Simulation summary

When a Ge atom occupying a Si lattice site (GeSi) in MnP-type platinum monosilicide (6.25% Ge) is calculated with r²SCAN, the DOS near EF (about ±0.4 eV) is 0.232 states/eV per atom. We ran r2SCAN+rVV10 on cubic Fe4NiCo3 (Im-3m) and found that its DOS near EF (about ±0.4 eV) is 0.659 states/eV per atom, its degree of spin polarisation around EF is -61.19 % and its largest on-site spin moment is 3.086 μ_B. We ran GGA-PBEsol on Rh substituting for Ir in IrO2 (P42/mnm) (1 in 8) and found that its DOS near EF (about ±0.4 eV) is 0.475 states/eV per atom. When monoclinic Hf5ZrN6 (C2/m) is calculated with GGA-PBE, the DOS near EF (about ±0.4 eV) is 0.294 states/eV per atom. We ran LDA on a 2D sheet of Sn2GeTe5Se and found that its DOS near EF (about ±0.4 eV) is 0.489 states/eV per atom and its alloy formation energy referenced to the corresponding Sn2GeSe6 and Sn2GeTe6 sheets is 16.83 meV per atom. We ran GGA-PBEsol on SnSiGe2 (Pmn21) and found that its DOS near EF (about ±0.4 eV) is 0.057 states/eV per atom. We ran r2SCAN+D3(BJ)-ATM on a Sc atom occupying a Hf lattice site (ScHf) in orthorhombic TiHfGe2Si2 (F222) (12.5% Sc) and found that its DOS near EF (about ±0.4 eV) is 0.322 states/eV per atom. We ran GGA-PBEsol on Hf at a substitutional site (HfTi) in hcp titanium (4.17% Hf) and found that its DOS near EF (about ±0.4 eV) is 1.186 states/eV per atom.